Relaxed structures from a DFT study of interstitial H in a stack of amorphous HfO2 between TiN(001) electrodes

They can include metastable forms and reference structures, such as a clean host or a free molecule. Learned potentials proposed many of the starting structures, and made any amorphous part.

A periodic cell (HHf53N65O106Ti65), relaxed in r2SCAN:
290
Lattice="10.79 0 0 0 10.79 0 -0.3902 -0.1193 27.2244" pbc="T T T"
N 4.481 1.149 0.05
Ti 5.7 5.713 0.03
N 1.148 6.93 0.032
N 9.426 8.637 -0.001
N 0.324 0.303 0.061
Ti 2.403 0.707 0.051
Ti 6.538 1.665 0.07
N 8.628 1.98 0.066
Ti 10.691 2.299 0.093
Ti 8.165 4.057 0.066
Ti 1.62 4.917 0.056
N 7.777 6.14 0.051
Ti 9.851 6.547 0.084
Ti 3.241 7.331 0.053
Ti 7.323 8.13 0.067
Ti 0.747 9.028 0.104
Ti 4.876 9.873 0.078
Ti 9.073 10.763 0.116
N 2.401 0.726 2.135
Ti 4.477 1.14 2.127
N 6.544 1.567 2.14
N 10.701 2.383 2.131
Ti 1.999 2.789 2.097
N 4.057 3.22 2.089
Ti 6.124 3.626 2.092
N 8.2 4.051 2.132
Ti 10.291 4.466 2.089
N 1.574 4.867 2.111
Ti 3.627 5.296 2.081
N 5.71 5.708 2.093
Ti 7.782 6.13 2.141
N 9.863 6.536 2.144
Ti 1.152 6.936 2.144
N 3.229 7.362 2.113
Ti 5.313 7.786 2.131
N 7.372 8.203 2.125
Ti 9.445 8.604 2.081
Ti 2.817 9.441 2.055
N 4.882 9.86 2.141
Ti 6.945 10.295 2.069
Ti 0.324 0.32 2.162
Ti 8.622 1.977 2.152
N 0.74 9.025 2.158
N 9.038 10.696 2.156
Ti 10.695 2.383 4.227
N 1.981 2.8 4.226
Ti 4.052 3.223 4.207
N 6.127 3.632 4.215
Ti 8.204 4.043 4.231
N 10.284 4.461 4.226
Ti 1.579 4.871 4.207
N 3.638 5.288 4.223
Ti 5.701 5.707 4.218
N 7.794 6.122 4.238
N 1.152 6.951 4.229
Ti 3.224 7.377 4.222
N 5.306 7.783 4.216
Ti 7.386 8.215 4.246
N 9.454 8.613 4.249
Ti 0.736 9.038 4.247
N 2.815 9.445 4.239
Ti 4.887 9.853 4.244
N 6.961 10.273 4.244
N 0.323 0.313 4.272
Ti 2.4 0.715 4.262
N 4.468 1.146 4.251
Ti 6.549 1.544 4.259
N 8.621 1.969 4.254
Ti 9.87 6.541 4.259
Ti 9.034 10.681 4.282
N 4.049 3.213 6.329
Ti 6.128 3.617 6.327
N 8.208 4.035 6.336
Ti 10.297 4.459 6.341
N 5.719 5.703 6.302
Ti 1.133 6.953 6.309
N 3.231 7.367 6.31
Ti 5.329 7.791 6.301
N 7.395 8.195 6.341
Ti 0.318 0.327 6.384
N 2.385 0.745 6.365
Ti 4.457 1.168 6.397
N 6.547 1.549 6.352
Ti 8.614 1.975 6.363
N 10.688 2.386 6.385
Ti 1.962 2.797 6.352
N 1.565 4.875 6.364
Ti 3.65 5.261 6.381
Ti 7.8 6.107 6.35
N 9.874 6.528 6.355
Ti 9.473 8.602 6.397
N 0.736 9.034 6.352
Ti 2.806 9.464 6.419
N 4.889 9.864 6.35
Ti 6.963 10.262 6.406
N 9.036 10.684 6.393
Ti 3.236 7.341 8.279
Ti 2.332 0.78 8.423
Ti 6.558 1.542 8.402
Ti 4.047 3.29 8.402
N 6.125 3.62 8.387
Ti 8.201 3.967 8.392
N 10.286 4.457 8.443
Ti 5.714 5.727 8.357
Ti 9.965 6.495 8.418
N 1.169 6.965 8.418
N 5.313 7.783 8.407
Ti 7.385 8.209 8.392
Ti 0.727 8.992 8.399
Ti 4.938 9.789 8.396
N 4.446 1.17 8.548
N 8.584 1.95 8.537
Ti -0.118 2.448 8.521
N 1.958 2.821 8.462
Ti 1.526 4.875 8.492
N 3.638 5.33 8.527
N 7.812 6.094 8.478
N 2.832 9.419 8.537
Ti 9.033 10.698 8.463
N 0.32 0.332 8.587
N 9.498 8.596 8.582
N 6.962 10.227 8.617
O 5.738 5.752 10.428
O 10.384 2.286 10.533
O 8.179 4.022 10.486
O 7.632 8.12 10.475
O 0.763 9.212 10.522
O 6.535 1.303 10.582
O 4.054 3.34 10.643
O 1.672 5.179 10.584
Hf 7.697 5.96 10.6
O 9.84 6.462 10.605
Hf 2.85 9.242 10.642
O 4.804 10.048 10.628
O 2.447 0.564 10.652
Hf 4.44 1.411 10.687
Hf 3.773 5.34 10.698
O 8.996 10.652 10.702
Hf 9.73 8.469 11.133
Hf 0.314 0.566 11.179
Hf 8.331 2.188 11.236
O 3.403 7.371 11.152
Hf 6.811 9.91 11.157
Hf 0.553 5.571 12.166
O 5.651 8.463 12.479
O 8.339 8.993 12.604
O 7.667 6.115 12.688
O 1.277 1.378 12.783
O 4.21 1.596 12.798
O 9.57 1.551 12.846
O 7.221 2.977 12.798
O 4.219 5.396 12.806
O 10.53 7.407 12.763
O 2.608 9.248 12.833
O -0.095 9.921 12.789
O 6.984 0.233 12.92
O 10.002 4.318 12.993
O 1.856 3.984 13.051
Hf 3.936 7.457 13.264
O 1.887 6.58 13.538
Hf 3.759 3.58 13.643
Hf 2.773 0.411 13.704
Hf 7.07 7.793 13.675
Hf 7.893 4.442 13.809
Hf 8.965 10.607 13.784
Hf 0.386 2.822 13.973
Hf 0.858 8.463 14.111
Hf 6.059 0.795 14.671
O 5.448 7.172 14.688
O 4.435 10.326 14.692
O 2.46 2.174 14.825
O 7.385 9.291 14.996
O 5.04 2.441 15.114
O 6.499 4.854 15.134
O 8.021 1.056 15.217
O 2.945 7.911 15.174
O 1.772 10.159 15.183
O 9.964 9.499 15.278
O 9.023 3.821 15.377
O 3.482 4.533 15.444
O 8.433 6.659 15.383
H 9.055 7.415 15.401
O -0.097 1.485 15.49
O 0.683 4.554 15.483
Hf 2.099 6 15.626
O 0.32 7.103 15.809
Hf 3.803 9.458 16.445
Hf 9.9 5.339 16.516
Hf 6.224 6.291 16.46
Hf 9.031 2.228 16.638
Hf 3.547 2.639 16.581
O 6.113 -0.037 16.679
Hf 0.411 10.568 16.656
Hf 7.913 9.694 16.91
O 3.338 0.692 17.096
O 4.783 7.793 17.132
O 9.339 0.368 17.417
O 7.358 2.424 17.633
O 10.203 3.593 17.705
O 7.721 5.293 17.691
O 2.139 6.366 17.693
O 2.007 9.294 17.707
O 5.047 5.244 17.795
O 7.247 7.883 17.792
O 4.943 2.576 18.021
O 2.372 3.6 17.981
O 10.169 9.069 17.996
O 1.033 1.073 18.102
O 10.119 6.367 18.323
O 4.497 9.886 18.501
Hf 5.906 0.857 18.648
Hf 0.837 7.741 18.552
Hf 6.43 3.876 18.671
O 7.516 10.434 18.829
Hf 3.31 5.211 18.969
Hf 2.68 0.099 19.059
Hf 5.375 8.098 19.083
Hf 0.717 2.843 19.151
Hf 8.348 6.521 19.414
Hf 9.513 10.36 19.579
O 9.745 1.586 19.76
O 3.81 7.039 19.945
O 6.826 2.141 20.038
O 6.404 6.618 20.07
O 0.698 10.034 20.107
O 4.437 1.017 20.189
O 4.726 4.23 20.218
O 7.677 4.542 20.208
O 8.625 8.487 20.172
O 1.955 1.626 20.416
O 2.088 4.348 20.41
O 1.174 7.082 20.414
O 10.367 3.798 20.555
O 5.955 9.326 20.623
Hf 8.545 2.791 20.849
O 3.056 9.641 20.758
O 9.39 6.258 21.197
Hf 3.447 2.847 21.512
Hf 0.454 5.344 21.522
Hf 5.751 5.387 21.689
Hf 1.503 -0.032 21.843
Hf 2.785 7.634 21.794
Hf 4.72 10.437 21.817
O 9.056 10.624 21.765
Hf 7.658 9.072 21.858
O 3.295 0.958 22.548
O 6.657 7.236 22.636
O 4.977 3.509 22.696
O 4.166 6.168 22.668
O 8.412 2.364 22.756
O 1.717 6.227 22.843
O 4.281 8.669 22.779
O 1.714 9.107 22.924
O 0.533 1.201 23.04
O 2.213 3.54 22.952
O 7.099 4.779 22.997
O 6.441 10.385 22.952
O 10.076 4.796 23.113
Hf 8.552 6.198 23.069
O 8.999 8.207 23.1
Hf 9.432 1.003 23.599
Hf 2.957 5.233 24.33
Hf 5.17 7.558 24.318
Hf 5.938 3.591 24.621
Hf 1.723 2.387 24.689
O 8.566 10.518 24.945
O 5.129 5.557 24.986
O 3.087 7.258 24.985
Hf 2.323 9.276 24.992
O 6.115 1.613 25.063
O 10.344 2.301 25.052
O 3.612 3.304 25.093
Hf 9.843 4.32 25.117
O 9.252 6.388 25.051
O 6.943 8.28 25.111
Hf 9.209 8.474 25.125
O 4.545 9.542 25.125
Hf 6.398 10.445 25.078
O 2.127 0.503 25.159
O 7.86 3.89 25.236
O 1.191 4.563 25.152
O 0.338 8.93 25.213
N 1.606 2.635 27.059
N 5.729 3.557 27.056
N 2.432 9.294 27.14
Ti 3.679 3.088 27.215
N 9.902 4.331 27.213
N 3.242 5.18 27.161
N 4.921 7.653 27.192
N 6.568 10.206 27.183

A periodic cell (HHf53N65O106Ti65), relaxed in r2SCAN:
290
Lattice="10.79 0 0 0 10.79 0 -0.3902 -0.1193 27.2244" pbc="T T T"
Ti 2.403 0.714 0.038
Ti 5.699 5.722 0.022
N 1.148 6.941 0.034
Ti 3.237 7.346 0.041
N 0.323 0.317 0.058
N 4.478 1.164 0.052
Ti 6.539 1.681 0.066
N 8.627 1.994 0.065
Ti 10.694 2.316 0.084
Ti 8.162 4.075 0.058
Ti 1.614 4.925 0.053
N 7.773 6.156 0.053
Ti 9.851 6.558 0.082
Ti 7.321 8.146 0.06
Ti 0.757 9.043 0.095
Ti 4.866 9.886 0.075
Ti 9.073 10.777 0.106
N 2.403 0.743 2.126
Ti 4.477 1.158 2.126
N 6.545 1.587 2.132
Ti 8.625 1.997 2.149
N 10.705 2.402 2.12
Ti 2.004 2.808 2.097
N 4.058 3.239 2.088
Ti 6.121 3.646 2.091
N 8.202 4.072 2.123
Ti 10.294 4.487 2.089
N 1.575 4.886 2.109
Ti 3.627 5.316 2.087
N 5.711 5.727 2.092
Ti 7.785 6.149 2.143
N 9.866 6.555 2.138
Ti 1.156 6.955 2.14
N 3.232 7.38 2.109
Ti 5.314 7.803 2.127
N 7.373 8.223 2.119
Ti 9.446 8.622 2.081
N 0.743 9.043 2.148
Ti 2.822 9.457 2.06
N 4.885 9.878 2.136
Ti 6.946 10.316 2.073
N 9.041 10.716 2.142
Ti 0.328 0.339 2.156
N 4.475 1.17 4.242
Ti 6.553 1.572 4.245
N 8.628 1.995 4.239
Ti 10.702 2.409 4.212
N 1.987 2.825 4.22
Ti 4.059 3.249 4.212
N 6.133 3.659 4.209
Ti 8.21 4.071 4.221
N 10.29 4.486 4.22
Ti 1.585 4.897 4.207
N 3.646 5.314 4.221
Ti 5.709 5.733 4.219
N 7.801 6.149 4.235
Ti 9.877 6.566 4.247
N 1.159 6.976 4.225
Ti 3.23 7.402 4.221
N 5.312 7.808 4.214
Ti 7.394 8.237 4.237
N 9.46 8.638 4.241
Ti 0.745 9.061 4.237
N 2.821 9.469 4.234
Ti 4.893 9.878 4.238
N 6.968 10.298 4.233
N 0.329 0.338 4.26
Ti 2.406 0.74 4.258
Ti 9.042 10.707 4.262
N 6.557 1.58 6.338
Ti 8.625 2.005 6.332
Ti 1.971 2.829 6.339
N 4.06 3.246 6.324
Ti 6.14 3.653 6.314
N 8.219 4.069 6.331
Ti 10.307 4.492 6.328
N 5.732 5.736 6.307
Ti 7.815 6.142 6.338
Ti 1.143 6.983 6.307
N 3.242 7.398 6.311
Ti 5.34 7.821 6.301
N 7.406 8.225 6.343
N 0.747 9.065 6.344
N 4.901 9.894 6.345
Ti 0.328 0.359 6.365
N 2.395 0.775 6.355
Ti 4.468 1.197 6.379
N -0.092 2.419 6.369
N 1.577 4.908 6.361
Ti 3.659 5.298 6.368
N 9.885 6.561 6.354
Ti 9.482 8.634 6.381
Ti 2.818 9.492 6.405
Ti 6.976 10.291 6.381
N 9.047 10.714 6.379
Ti 3.253 7.373 8.287
Ti 2.346 0.82 8.411
Ti 6.573 1.582 8.391
N 1.967 2.856 8.445
Ti 4.065 3.326 8.388
N 6.141 3.657 8.368
Ti 8.213 4.013 8.397
N 10.303 4.493 8.423
Ti 5.748 5.766 8.364
Ti 9.965 6.53 8.436
N 1.181 6.999 8.412
N 5.33 7.821 8.401
Ti 7.408 8.243 8.404
Ti 0.738 9.027 8.394
Ti 4.96 9.831 8.391
N 0.334 0.371 8.543
N 4.458 1.21 8.53
N 8.597 1.991 8.475
Ti -0.112 2.482 8.527
Ti 1.541 4.91 8.492
N 3.664 5.364 8.521
N 7.825 6.133 8.499
N 9.509 8.635 8.544
N 2.849 9.452 8.522
Ti 9.042 10.735 8.465
N 6.978 10.267 8.567
O 8.204 4.07 10.421
O 5.773 5.791 10.42
O 6.533 1.373 10.507
O 10.373 2.338 10.472
O 7.654 8.16 10.481
O 0.788 9.262 10.481
O 2.465 0.621 10.598
O 4.081 3.376 10.577
O 1.716 5.213 10.563
O 9.836 6.519 10.561
Hf 2.868 9.296 10.638
O 4.827 10.089 10.609
O 9.025 10.67 10.626
Hf 4.458 1.451 10.693
Hf 3.811 5.375 10.717
Hf 7.732 5.993 10.699
O 3.453 7.424 11.11
Hf 9.741 8.546 11.14
Hf 0.337 0.651 11.178
Hf 6.838 9.936 11.22
Hf 8.291 2.237 11.288
Hf 0.626 5.602 12.172
O 5.734 8.615 12.569
O 8.398 9.097 12.636
O 7.271 3.189 12.713
O 10.606 7.462 12.681
O -0.044 10.002 12.71
O 7.101 0.455 12.769
O 1.33 1.448 12.761
O 9.628 1.605 12.765
O 4.25 1.657 12.787
O 4.241 5.432 12.79
O 7.754 6.245 12.761
O 2.632 9.333 12.791
O 10.09 4.322 12.893
O 1.914 4.027 13.071
Hf 4.029 7.526 13.267
O 1.901 6.626 13.563
Hf 3.802 3.641 13.696
Hf 2.798 0.497 13.756
Hf 9.086 -0.031 13.894
Hf 8.066 4.517 13.891
Hf 7.205 7.924 13.854
Hf 0.389 2.882 14.018
Hf 0.943 8.575 13.956
Hf 6.114 0.818 14.559
O 5.467 7.138 14.609
O 4.452 10.349 14.649
O 7.399 9.787 14.845
O 2.433 2.218 14.868
H 9.193 5.945 14.905
O 7.95 1.413 15.039
O 5.022 2.433 15.125
O 3.009 7.951 15.145
O 10.152 9.327 15.087
O 6.645 4.866 15.168
O 1.85 10.19 15.201
O -0.196 1.249 15.3
O 9.277 3.62 15.28
O 0.794 4.557 15.464
O 3.566 4.569 15.499
Hf 2.17 6.047 15.647
O 7.74 7.588 15.832
O 0.432 7.001 16.236
Hf 6.253 6.327 16.447
Hf 3.868 9.501 16.444
Hf 9.973 5.258 16.516
Hf 9.024 2.1 16.624
Hf 3.569 2.627 16.607
Hf 0.36 10.397 16.599
O 6.006 10.658 16.686
Hf 7.688 9.437 16.893
O 9.164 0.109 17.096
O 4.876 7.853 17.095
O 3.382 0.697 17.18
O 7.36 2.38 17.598
O 7.775 5.281 17.634
O 10.235 3.476 17.656
O 2.388 6.337 17.713
O 2.001 9.24 17.683
O 5.115 5.302 17.937
O 0.942 0.972 18.012
O 4.954 2.6 18.043
O 2.357 3.545 18.004
O 10.188 8.984 18.016
O 7.152 7.798 18.193
O 10.131 6.181 18.441
Hf 0.836 7.552 18.376
Hf 5.862 0.816 18.637
Hf 6.487 3.851 18.647
O 4.462 9.807 18.569
O 7.481 10.395 18.823
Hf 2.615 0 19.044
Hf 3.353 5.117 19.015
Hf 0.688 2.745 19.102
Hf 5.333 7.99 19.152
Hf 8.326 6.47 19.414
Hf 9.474 10.252 19.518
O 9.662 1.509 19.584
O 6.808 2.091 20.015
O 7.805 4.446 20.114
O 3.839 6.897 20.095
O 0.651 10.081 20.131
O 4.432 0.973 20.22
O 6.427 6.511 20.234
O 4.749 4.135 20.286
O 1.195 6.996 20.343
O 8.66 8.473 20.252
O 1.949 1.568 20.379
O 2.118 4.276 20.463
O 10.409 3.652 20.594
O 5.914 9.223 20.681
Hf 8.543 2.689 20.797
O 3.006 9.587 20.776
O 9.382 6.218 21.22
Hf 3.43 2.797 21.498
Hf 0.436 5.286 21.482
Hf 5.65 5.371 21.737
Hf 1.456 -0.045 21.837
Hf 2.711 7.594 21.784
Hf 4.67 10.395 21.815
O 9.013 10.658 21.786
Hf 7.636 9.07 21.869
O 3.253 0.919 22.562
O 8.396 2.384 22.75
O 4.112 6.177 22.748
O 6.606 7.259 22.746
O 4.92 3.489 22.757
O 1.661 6.187 22.84
O 4.162 8.675 22.863
O 1.616 9.085 22.928
O 0.509 1.213 23.043
O 2.202 3.509 22.976
O 7.059 4.775 22.989
Hf 8.529 6.176 23.049
O 6.391 10.384 22.965
O 10.059 4.777 23.122
O 8.976 8.192 23.107
Hf 9.399 1.006 23.573
Hf 2.937 5.219 24.329
Hf 5.162 7.558 24.332
Hf 5.923 3.597 24.608
Hf 1.697 2.374 24.654
Hf 2.33 9.27 24.923
O 5.123 5.555 25.02
O 3.047 7.247 25.029
O 8.555 10.522 24.951
O 6.116 1.623 25.088
O 10.341 2.305 25.067
O 3.592 3.304 25.124
Hf 9.837 4.319 25.096
O 9.25 6.392 25.052
Hf 9.208 8.473 25.108
Hf 6.39 10.454 25.067
O 2.12 0.497 25.165
O 7.851 3.906 25.241
O 1.176 4.552 25.168
O 6.94 8.303 25.152
O 0.341 8.934 25.231
O 4.54 9.553 25.16
N 1.601 2.643 27.085
N 5.726 3.568 27.07
N 2.43 9.304 27.122
Ti 3.67 3.098 27.203
N 9.898 4.347 27.21
N 3.236 5.191 27.179
N 4.92 7.664 27.197
N 9.04 8.53 27.216
N 6.564 10.224 27.187

A periodic cell (HHf53N65O106Ti65), relaxed in r2SCAN:
290
Lattice="10.79 0 0 0 10.79 0 -0.3902 -0.1193 27.2244" pbc="T T T"
Ti 2.409 0.723 0.032
N 4.488 1.169 0.047
Ti 1.627 4.932 0.047
Ti 5.707 5.729 0.02
N 7.783 6.163 0.048
N 1.158 6.948 0.032
Ti 3.25 7.347 0.04
N 0.331 0.326 0.057
Ti 6.549 1.691 0.066
N 8.638 2.002 0.067
Ti 10.704 2.33 0.077
Ti 8.178 4.08 0.053
Ti 9.86 6.571 0.081
Ti 7.326 8.15 0.059
Ti 0.765 9.049 0.099
Ti 4.869 9.886 0.074
Ti 9.083 10.787 0.109
N 2.414 0.747 2.123
Ti 4.488 1.161 2.121
N 6.557 1.591 2.132
Ti 8.636 2.002 2.149
N 10.717 2.407 2.116
Ti 2.017 2.812 2.093
N 4.07 3.242 2.084
Ti 6.133 3.649 2.089
N 8.215 4.076 2.122
Ti 10.306 4.492 2.086
N 1.587 4.889 2.104
Ti 3.638 5.318 2.088
N 5.723 5.73 2.09
Ti 7.798 6.152 2.139
N 9.877 6.559 2.136
Ti 1.167 6.957 2.138
N 3.243 7.383 2.108
Ti 5.325 7.806 2.127
N 7.384 8.226 2.118
Ti 9.456 8.626 2.081
N 0.754 9.047 2.148
Ti 2.833 9.461 2.057
N 4.895 9.88 2.135
Ti 6.955 10.32 2.072
N 9.052 10.72 2.143
Ti 0.34 0.344 2.155
N 4.487 1.169 4.239
Ti 6.566 1.572 4.245
N 8.641 1.996 4.239
Ti 10.715 2.409 4.208
N 2 2.825 4.216
Ti 4.073 3.247 4.211
N 6.147 3.658 4.207
Ti 8.224 4.071 4.221
N 10.303 4.486 4.218
Ti 1.598 4.896 4.205
N 3.659 5.313 4.217
Ti 5.724 5.732 4.218
N 7.814 6.148 4.233
Ti 9.89 6.566 4.245
N 1.172 6.975 4.223
Ti 3.243 7.402 4.221
N 5.325 7.807 4.213
Ti 7.407 8.236 4.236
N 9.473 8.637 4.239
Ti 0.758 9.061 4.235
N 2.834 9.468 4.232
Ti 4.905 9.877 4.239
N 6.981 10.297 4.234
N 0.342 0.338 4.257
Ti 2.419 0.74 4.256
Ti 9.055 10.707 4.261
N 6.572 1.575 6.337
Ti 8.64 2.002 6.333
Ti 1.983 2.824 6.336
N 4.074 3.241 6.319
Ti 6.158 3.648 6.313
N 8.234 4.064 6.335
Ti 10.32 4.486 6.328
N 5.748 5.731 6.303
Ti 7.832 6.137 6.339
Ti 1.159 6.979 6.305
N 3.257 7.393 6.309
Ti 5.354 7.817 6.298
N 7.421 8.221 6.34
N 0.762 9.062 6.343
N 4.915 9.888 6.344
Ti 0.341 0.355 6.36
N 2.409 0.769 6.353
Ti 4.482 1.19 6.376
N -0.079 2.414 6.368
N 1.591 4.903 6.357
Ti 3.675 5.294 6.362
N 9.9 6.556 6.352
Ti 9.498 8.63 6.376
Ti 2.833 9.486 6.404
Ti 6.99 10.286 6.381
N 9.061 10.71 6.378
Ti 3.266 7.366 8.29
Ti 2.355 0.812 8.409
Ti 6.591 1.576 8.388
N 1.981 2.847 8.442
Ti 4.084 3.311 8.38
N 6.157 3.648 8.367
Ti 8.228 4.005 8.403
N 10.319 4.485 8.424
Ti 5.769 5.761 8.357
Ti 9.986 6.53 8.435
N 1.198 6.994 8.407
N 5.347 7.813 8.396
Ti 7.43 8.235 8.398
Ti 0.751 9.025 8.394
Ti 4.973 9.818 8.389
N 0.347 0.362 8.53
N 4.474 1.198 8.523
N 8.612 1.983 8.476
Ti -0.099 2.469 8.534
Ti 1.556 4.898 8.482
N 3.684 5.351 8.501
N 7.848 6.125 8.499
N 9.525 8.628 8.533
N 2.863 9.444 8.524
Ti 9.061 10.724 8.466
N 6.994 10.256 8.575
O 5.797 5.793 10.411
O 6.546 1.367 10.499
O 10.376 2.312 10.475
O 8.203 4.054 10.453
O 1.74 5.208 10.531
O 7.677 8.151 10.481
O 0.804 9.263 10.487
O 2.482 0.614 10.594
O 4.097 3.351 10.576
O 9.871 6.52 10.57
O 4.855 10.063 10.605
O 9.028 10.655 10.63
Hf 4.473 1.425 10.678
Hf 3.836 5.353 10.69
Hf 7.756 5.994 10.685
Hf 2.881 9.287 10.653
O 3.459 7.404 11.069
Hf 0.361 0.646 11.228
Hf 9.782 8.535 11.187
Hf 6.873 9.917 11.19
Hf 8.31 2.203 11.297
Hf 0.678 5.607 12.149
O 5.751 8.616 12.62
O 8.401 9.072 12.644
O 7.186 0.482 12.718
O 4.285 5.386 12.729
O -0.148 7.443 12.718
O -0.041 9.987 12.725
O 1.379 1.447 12.777
O 4.329 1.581 12.785
O 9.654 1.594 12.768
O 7.299 3.157 12.785
O 10.131 4.323 12.846
O 7.814 6.243 12.763
O 2.678 9.331 12.785
O 1.952 4.012 13.005
Hf 4.051 7.479 13.237
O 1.973 6.614 13.519
Hf 3.829 3.62 13.644
Hf 2.814 0.456 13.752
Hf 8.249 4.51 13.797
Hf 9.091 -0.055 13.863
Hf 7.215 7.912 13.888
Hf 0.462 2.919 14.076
Hf 0.983 8.491 14.075
Hf 6.128 0.888 14.42
O 5.531 6.902 14.517
O 4.491 10.475 14.721
O 7.33 9.783 14.816
O 2.549 2.223 14.878
O 5.145 2.538 15.039
H 9.382 5.881 15.087
O 3.223 7.973 15.053
O 10.059 9.362 15.081
O 7.924 1.322 15.178
O 9.394 3.457 15.15
O 1.904 10.146 15.225
O -0.11 1.184 15.29
O 0.85 4.525 15.359
O 3.682 4.629 15.415
O 7.199 4.896 15.45
Hf 2.091 5.951 15.576
O 7.578 7.579 15.914
O 0.782 7.524 15.971
Hf 6.042 6.278 16.391
Hf 3.865 9.513 16.453
Hf 9.217 1.98 16.58
Hf 3.72 2.632 16.59
Hf 0.373 10.249 16.591
Hf 9.117 4.934 16.743
O 5.922 10.474 16.826
Hf 7.656 9.457 16.883
O 9.209 0.064 17.165
O 3.351 0.732 17.217
O 4.764 7.772 17.178
O 7.918 3.205 17.469
O 10.419 3.475 17.555
O 2.2 6.124 17.643
O 1.985 9.213 17.743
O 5.338 2.356 17.801
O 4.949 5.047 17.797
O 7.463 5.576 17.879
O 0.853 0.904 18.014
O 10.177 8.942 18.039
O 2.531 3.388 18.063
O 9.915 6.236 18.203
Hf 0.768 7.462 18.224
O 7.1 8.043 18.304
O 4.34 9.813 18.63
Hf 6.443 3.847 18.675
Hf 5.786 0.648 18.776
O 7.547 10.544 18.83
Hf 2.507 -0.011 19.048
Hf 3.281 5.116 19.01
Hf 0.697 2.754 19.084
Hf 5.277 8.072 19.192
Hf 8.248 6.678 19.48
Hf 9.51 10.32 19.451
O 9.697 1.569 19.6
O 6.886 2.112 19.85
O 3.763 6.924 20.023
O 6.34 6.628 20.249
O 1.135 6.967 20.229
O 0.629 10.102 20.183
O 4.436 1.073 20.331
O 4.707 4.114 20.251
O 7.603 4.523 20.294
O 8.664 8.589 20.28
O 1.917 1.567 20.401
O 2.051 4.253 20.431
O 10.327 3.785 20.452
O 5.927 9.428 20.636
Hf 8.539 2.768 20.776
O 2.989 9.635 20.811
O 9.355 6.298 21.204
Hf 0.406 5.34 21.431
Hf 3.423 2.79 21.48
Hf 5.714 5.312 21.704
Hf 2.716 7.61 21.745
O 9.011 -0.058 21.846
Hf 1.422 -0.031 21.878
Hf 7.646 9.181 21.895
Hf 4.629 10.438 21.884
O 3.211 0.949 22.62
O 8.372 2.451 22.715
O 4.975 3.461 22.718
O 4.141 6.15 22.684
O 6.636 7.311 22.722
O 1.668 6.21 22.776
O 4.19 8.642 22.808
O 1.631 9.086 22.942
O 2.227 3.534 22.971
O 6.366 10.427 22.996
O 0.483 1.264 23.056
O 7.045 4.846 23.089
O 10.046 4.816 23.089
Hf 8.527 6.244 23.055
O 8.984 8.255 23.109
Hf 9.369 1.082 23.589
Hf 2.952 5.225 24.282
Hf 5.181 7.554 24.297
Hf 1.713 2.384 24.645
Hf 5.942 3.613 24.606
Hf 2.328 9.266 24.939
O 5.112 5.566 25.011
O 9.254 6.424 25.043
O 3.056 7.248 24.996
O 8.553 10.553 24.954
O 6.134 1.636 25.092
O 10.351 2.345 25.074
O 3.609 3.32 25.111
Hf 9.853 4.359 25.082
O 6.943 8.311 25.15
Hf 9.21 8.511 25.113
O 4.537 9.551 25.133
Hf 6.386 10.462 25.09
O 2.111 0.502 25.167
O 1.193 4.577 25.151
O 0.343 8.941 25.239
O 7.878 3.89 25.251
N 1.614 2.654 27.077
N 5.739 3.578 27.067
N 2.437 9.308 27.127
Ti 3.681 3.108 27.197
N 9.911 4.361 27.201
N 3.249 5.195 27.188
N 4.926 7.67 27.199
N 9.046 8.541 27.219
N 6.571 10.228 27.198
